{"formula": "Σ3 (22-1)/(001)[1-10] asymmetric tilt grain boundary in rock-salt ZrN", "xc": "r2SCAN", "remark": "not checked against measurements; a lower structure may exist", "interfacial energy of the grain boundary [J m⁻²]": 1.766, "excess volume per unit interface area [Å]": 0.63}
{"formula": "Σ3 (110)//(114) asymmetric [11̄0] tilt grain boundary in cubic diamond Ge", "xc": "PBEsol", "remark": "not checked against measurements; may depend on the cell's size", "specific grain boundary energy [J m⁻²]": 0.328}
{"formula": "the (11-21)[1-100] symmetric tilt grain boundary in hcp Re", "xc": "PBEsol", "remark": "the same calculation in r2SCAN missed its lab check; sensitive to the k-points", "specific grain boundary energy [J m⁻²]": 0.254}
{"formula": "the (102) twin boundary in monoclinic ZrO2", "xc": "r2SCAN", "remark": "not checked against measurements", "specific grain boundary energy [J m⁻²]": 0.981, "interfacial excess volume per unit area [Å]": 0.29}
{"formula": "CSL Σ3 asymmetric tilt grain boundary (7 7 1̄1)/(5̄ 5̄ 13), common axis [11̄0], in fcc aluminum", "xc": "RPBE", "remark": "the same calculation in r2SCAN missed its lab check", "specific grain boundary energy [J m⁻²]": 0.381}
{"formula": "Σ59 (7-13)[11-2] symmetric tilt grain boundary in CsCl-type IrAl", "xc": "PBEsol", "remark": "not checked against measurements", "specific grain boundary energy [J m⁻²]": 1.570}
{"formula": "the Σ29 (730)[001] symmetric tilt grain boundary in bcc Ta", "xc": "PBEsol", "remark": "the same calculation in r2SCAN missed its lab check", "specific grain boundary energy [J m⁻²]": 1.648}
{"formula": "twin boundary on (404̄1) in WC-type MoP", "xc": "RPBE", "remark": "not checked against measurements", "specific grain boundary energy [J m⁻²]": 1.288}
{"formula": "non-symmetric 64° grain boundary on (1̄ 3̄ 5)_1/(2̄ 0 1)_2 in NiSi of the MnP type", "xc": "RPBE", "remark": "not checked against measurements", "interfacial energy of the grain boundary [J m⁻²]": 1.05}
{"formula": "θ-CuAl₂ grain boundary (asymmetric, 45°, planes (2̄ 0 1)/(9̄ 1 2))", "xc": "r2SCAN", "remark": "not checked against measurements", "interfacial energy of the grain boundary [J m⁻²]": 0.48}
{"formula": "beta-Ga₂O₃ (1̄01) twin GB", "xc": "PBEsol", "remark": "not checked against measurements", "specific grain boundary energy [J m⁻²]": 1.040}
{"formula": "asymmetric 43.2° grain boundary (5 -8 4)/(-10 -2 1) (Σ35) in fcc Cu", "xc": "RPBE", "remark": "not checked against measurements", "interfacial energy of the grain boundary [J m⁻²]": 0.84}
{"formula": "Σ33(441)[11̄0] symmetric tilt GB in bcc Mo", "xc": "RPBE", "remark": "the same calculation in r2SCAN missed its lab check", "specific grain boundary energy [J m⁻²]": 1.787}
{"formula": "(213̄1) twin GB in TiB₂ (AlB₂ prototype)", "xc": "r2SCAN", "remark": "not checked against measurements", "interfacial energy of the grain boundary [J m⁻²]": 2.933, "excess volume per unit interface area [Å]": 0.26}
{"formula": "the Σ11 (332)[1-10] symmetric tilt grain boundary in rock-salt TaC", "xc": "RPBE", "remark": "not checked against measurements; a lower structure may exist", "specific grain boundary energy [J m⁻²]": 1.899}
{"formula": "Σ7 (321) twin boundary in B20 CoSi", "xc": "r2SCAN", "remark": "not checked against measurements", "interfacial energy of the grain boundary [J m⁻²]": 1.425, "excess volume per unit interface area [Å]": 0.27}